Q: What does HSE06@PBE give for an ultrathin sheet of PbI2 (space group Cmce, orthorhombic) (1-layer-thick film)?
A: The electron affinity (EA) is 3.5 eV.

Task: estimate the r²SCAN result for the (100) face of ZrSiO4 (space group I-4m2, tetragonal) (film 7.4 angstroms in thickness) (remark: doubtful: it includes the strain energy of another functional's geometry).
Answer: surface energy per unit area 0.8 J/m^2